DFT results

According to B2GP-PLYP-D3(BJ)//ωB97X-D3(BJ), the gas-phase dissociative ionization e⁻ + Co(CO)2(NO)(NMe3) → Co(CO)(NO)(NMe3) + CO⁺ + 2 e⁻ (remark: not checked against measurements) has a minimum energy thermochemically required for the reaction at 0 K of 15.88 eV.

At the LAK on r²SCAN geometries level, an In atom (bonded to 6 O; 3.80 Å from the defect) at interstitial H (charge -1; as H on metal; nearest metals Zn at 1.6 Å, In at 1.9 Å, Zn at 2.2 Å, In at 3.2 Å and In at 3.2 Å) in amorphous In-Zn mixed oxide with a molar In-to-Zn ratio of 1:1 (remark: such values missed their lab check, which had only other elements; a learned potential made the glass; usually not the lowest form at this charge) shows an indium-115 quadrupolar coupling C_Q of -71 MHz.

According to r²SCAN+rVV10, a Ta atom (in C6H18N3Ta; bonded to 3 N, and to 2 O of the surface) of the adsorbed product of the step O-H* + O-Ta(NMe2)4* → (O)2Ta(NMe2)3* + HNMe2 (earlier: Ta(NMe2)5 binds at O-H and loses NMe2 as HNMe2) on amorphous SiO2 surface at a coverage of 4.1 OH per nm² (adsorbed at a surface density of 0.69 × 10¹⁴ per cm²) (remark: one small patch, and a learned potential made the glass; the surface is metastable, as it has a lower form; the product may have lower forms) has a shortest Ta–N bond length of 1.93 Å, a max. Ta-N bond distance of 1.99 Å, a distance from Ta to the nearest surface O atom of 1.96 Å, a longest adsorbate–surface Ta–O bond of 2.10 Å and a height above the topmost non-hydrogen atom of the adsorbate-free surface of 0.2 Å.

At the r²SCAN+rVV10 with HSE06 band edges level, I replacing Sb (I_Sb) in Al2 As1 Sb1 in P-4m2, No. 115 (ordered compound, μi set to the pure elements) (remark: not checked against measurements) shows a defect formation energy at mid-gap of 1.04 eV and an equilibrium charge state for a mid-gap Fermi level of 2 e.

At the HSE06 level, a pair made of La replacing Hf and Zr replacing Hf (La_Hf–Zr_Hf) in m-HfO2 (net magnetization 3 μB (q = +2), 2 μB (q = +1)) (remark: such values missed their lab check) shows an effective harmonic phonon energy of the q = +2 potential energy curve in the +2/+1 configuration coordinate diagram of 25 meV, a Franck–Condon energy EFC in final charge state +1, from the ground-state geometry of initial charge state +2 of 1.26 eV, a mean number of phonons emitted (Huang–Rhys factor) on relaxing in charge state +1 from the charge +2 geometry of 38, an effective harmonic phonon energy of the q = +1 potential energy curve in the +2/+1 configuration coordinate diagram of 29 meV and an emission bandwidth at 0 K for electron capture by a center of charge +2 of 0.53 eV.

At the transition-state theory on HSE06//r²SCAN+rVV10 with r²SCAN+rVV10's prefactor level, a single Mn adatom on monolayer MoS2 under 1.5% of biaxial tension (remark: the same calculation in r2SCAN+rVV10 missed its lab check on barriers; the program warned about an electronic state; may depend on the cell and k-mesh; assumes that the spin changes freely along the path; functionals disagree on its spin) shows a Γ_hop per path in the easiest direction at 25 °C of 2.6e+08 s⁻¹, a Γ_hop per path in the easiest direction at 100 °C of 1.7e+09 s⁻¹, a Γ_hop per path in the easiest direction at 250 °C of 1.4e+10 s⁻¹ and a Γ_hop per path in the easiest direction at 400 °C of 4.7e+10 s⁻¹.

At the LAK on r²SCAN geometries level, an H atom (neighbours Ga at 1.60 Å (which has 3 O), In at 2.10 Å (4 O); nearest O at 2.60 and 2.60 Å) at an O vacancy holding one H (charge -1; as H on metal; the missing O was bonded to 2 In and 1 Ga; nearest metals In at 2.0 Å, In at 2.1 Å, Ga at 2.1 Å, Zn at 2.7 Å and Zn at 3.2 Å) in amorphous mixed oxide of indium, gallium and zinc in the atomic proportions 2:1:1 (remark: such values missed their lab check, which had only other elements; a learned potential made the glass; it may ionize in a larger cell; metals trap two of the electrons, and in HSE06 such forms are almost never as stable as charge +1) shows a ²H quadrupole coupling constant C_Q of 0.084 MHz and an asymmetry parameter of the nuclear quadrupole interaction of 0.11.

According to ωB97M-V/SMD//B3LYP-D4, the Si–Si bond-breaking reaction of OH⁻ with SiH3-SiH3, a cluster model for silicon, in water (1 extra explicit H2O, 1 M etchant, associative mechanism) (remark: this method missed its lab check; with so few waters the separated reactants lie too high, so the etchant seems too reactive) has an Eel(reactant complex) − Eel(separated reactants) of -10.2 kJ mol⁻¹, a relative electronic energy of TS1 (Si–O bond forming, separated reactants = 0) of -11.5 kJ mol⁻¹, an electronic energy of intermediate 1 (adduct) referenced to the infinitely separated reactants of -39.6 kJ mol⁻¹, an electronic energy of TS2 (Si–Si bond cleavage) relative to separated reactants of -23.1 kJ mol⁻¹, an electronic energy of IM2 (bond cleaved, new group attached to the centre) with respect to the isolated reactants of -42.6 kJ mol⁻¹ and a third-step (H transfer) transition-state electronic energy relative to the reactants at infinite separation of -30.8 kJ mol⁻¹.